First-principles data

KGeSb (space group P63mc) by GGA-PBEsol → lowest optical phonon frequency at Γ (imaginary shown as negative) 35.81 cm⁻¹